LiSrP(101̄0) slab [#194] by r2SCAN => surface energy γ 0.69 J/m2
CeNi(BO₃)₂ [#148] by r2SCAN+U => modulus of elasticity in shear 53 GPa, modulus of elasticity 143 GPa